First-principles data

- Ta5W3 [P4/mmm], (210) surface: r2SCAN+rVV10 surface energy γ 3.58 J m-2
- ordered Hf2In2.5Al0.5(100) surface [P4/m]: r2SCAN surface energy γ 1.45 J m-2
- Mg2Ge3O8(10-10) surface [P6_3mc]: r2SCAN+U surface energy γ 1.31 J m-2
- K2MgSnTe4(110) surface [I-42m]: r2SCAN+rVV10 (remark: may be polar) surface energy γ 0.72 J m-2
- Zr4CuAl(312) surface [I422]: r2SCAN surface energy γ 1.84 J m-2
- beta-Ti3Au [Pm-3n], (110) surface: r2SCAN+rVV10 surface energy γ 2.59 J m-2
- MgCu4In(110) surface [F-43m]: r2SCAN surface energy γ 1.39 J m-2
- orthorhombic inverse perovskite Ca3GeO(100) surface [Pnma]: r2SCAN surface energy γ 0.83 J m-2